{"formula": "Mg3S2Se", "sg": "R3m", "xc": "HSE06", "remark": "doubtful: it includes the strain energy of another functional's geometry", "E_f [eV per atom]": -1.51}
{"formula": "vacancy-ordered double perovskite rubidium hexachlorostannate", "sg": "Fm-3m", "xc": "AM05", "Hill-averaged Poisson ratio": 0.271, "polycrystalline longitudinal sound velocity [km s⁻¹]": 2.325, "polycrystalline transverse sound velocity [km s⁻¹]": 1.304, "Θ_D (elastic) [K]": 137.1}
{"formula": "SrZnIn3", "sg": "I4mm", "xc": "HSE06", "electronic density of states near the Fermi level (within about 0.2 eV) [states/eV per atom]": 0.231}
{"formula": "Sr2CdO2I2", "sg": "C2/m", "xc": "r2SCAN", "G_Hill [GPa]": 14.86, "Hill-averaged Young's modulus [GPa]": 38.96, "Hill-averaged Poisson ratio": 0.311, "polycrystalline longitudinal sound velocity [km s⁻¹]": 3.232, "polycrystalline transverse sound velocity [km s⁻¹]": 1.693}